PBEsol run on La2Co5PtAl4 in Cmmm finished: mean Co–neighbor distance (8 nearest neighbors) = 2.540 angstrom
PBEsol run on CoCu5Al6 in C2/m finished: mean Co–neighbor distance (8 nearest neighbors) = 2.511 angstrom, mean Cu–neighbor distance (8 nearest neighbors) = 2.541 angstrom